bare GaP(110) slab, etch step *GaF2 + F2(g) → *GaF2-F + F (on 1 P), where F is shared with Ga (F2 splitting its F-F bond; once the site has reacted with 2 F2), simulation box with 1.25 nm² in-plane area | rev-vdW-DF2//r2SCAN+rVV10 (remark: not checked against measurements; a barrierless path may exist; a higher saddle may lie on the way; a lower path may exist; a surface atom is also pulled from its site; the molecule first splits at other atoms; the saddle covers only a later part of the step) | Ea from the start of the path: 0.49 eV | transition-state energy minus the sum of the isolated reactant energies: -5.79 eV
indium(III) phosphide, P antisite on the In site, defect charge 0, point group C3v | HSE06 at r2SCAN's lattice | ⟨d(P–P)⟩ over 3 P neighbors of the defect P (64-site cell, single k-point): 2.258 Å
the second transition state in the aqueous cleavage of the Si-C bond of Si(OH)F2-CH2SiH3 (a cluster model of SiC or SiCO) by F⁻ with NH4⁺, 3 further explicit waters, etchant at 1 mol/L, its parts already together, associative path; at this point: Si-O forms, Si-C breaks and H transfer | B3LYP-D4/C-PCM | r(Si–C_leaving): 2.228 Å | imaginary frequency magnitude: 1424 cm-1 | Si···O distance for the bond being formed: 1.865 Å | ∠(forming bond, bond to LG): 77 deg
MeOH adsorbed on β-Si3N4(0001) with 6.0 Cl and 6.0 NH per nm², coverage 0.67 per nm², intact | r2SCAN+rVV10 | d_min(H_ads···Cl_surf), nonbonded: 2.74 Å | largest Δd(C-H) on adsorption: 0.007 Å | largest Δd(O-H) on adsorption: 0.002 Å | largest Δd(C-O) on adsorption: 0.001 Å
an O vacancy near the interface of SiO2 on the polar faces of 4H-SiC, 0.7 Å into the amorphous SiO2 from interface 2, the C face, (000-1), of 4H-SiC against SiO2 | HISS (remark: one site in one model; a metastable level in HSE06; the defect moves or rebonds away from this site; the same calculation in HSE06 missed its lab check) | ε(-1/-2) − E_VBM, 4H-SiC: 3.58 eV
monoclinic zirconium dioxide (space group P2₁/c, #14), complex of a Cl-on-O substitution and a Hf-on-Zr substitution, charge 0, spin 1/2, on the O site with 3 Zr at a mean 2.09 Å, about C1 symmetry, nucleus: Hf with 6 O at 2.03 to 2.34 Å and 1 Cl at 2.42 Å, part of the defect, 4.63 Å from the atom with the most spin | DD-PBE0 on HSE06 geometries (remark: hardly checked against measurements for such a metal; the isotropic part lacks core polarization) | A_iso(¹⁷⁷Hf): 1.36 MHz | ¹⁷⁷Hf dipolar HFC A_dip (A∥ = A_iso + 2A_dip): 0.13 MHz
TS of the protolysis TaHBr₄(g) + H₂(g) → TaH₂Br₃(g) + HBr(g), singlet pathway | ωB97X-D3(BJ) | imaginary frequency magnitude: 393 cm-1 | Hirshfeld group charge Q of the atoms originating from the first reactant: 0.00 e
zinc-blende GaAs (space group F-43m), Ir on Ga's site, charge +1, 1 unpaired electron, no free-carrier scattering, 1e20 defects/cm³ | PBEsol (partly with r2SCAN force constants) + T-matrix and Boltzmann transport (remark: the same calculation in r2SCAN missed its lab check on dopants that give free carriers; the defect's scattering is probably a little low; leaves out scattering by the defect's spin or reorientation; rough, as its electronic state depends on the k-points) | average phonon-defect scattering rate at 0.5 THz: 0.65 ns⁻¹ | average phonon-defect scattering rate at 1 THz: 40 ns⁻¹ | average phonon-defect scattering rate at 1.5 THz: 110 ns⁻¹ | average phonon-defect scattering rate at 2 THz: 65 ns⁻¹ | average phonon-defect scattering rate at 3 THz: 53 ns⁻¹ | average phonon-defect scattering rate at 4 THz: 52 ns⁻¹